DFT results

We ran HSE06 on r²SCAN geometries on a Ga atom (neighbours O at 1.84, 1.85 and 1.86 Å; nearest metal Zn at 3.15 Å; 1.89 Å from the defect) with the most spin in its sphere at an O vacancy (charge +1; the missing O was bonded to 2 In and 1 Ga; nearest metals Ga at 1.9 Å, In at 1.9 Å, In at 2.5 Å, Zn at 3.2 Å and In at 3.5 Å) in amorphous InGaZnO4 of low density (5.53 g/cm³) (remark: a learned potential made the glass; this form is never the stable one in HSE06) and found that its s-orbital spin population in the atom's PAW sphere is 0.054 electrons, its l = 1 projected spin population in the atom's PAW augmentation sphere is 0.071 electrons and its l = 2 spin population in the atom's PAW augmentation sphere is 0.016 electrons.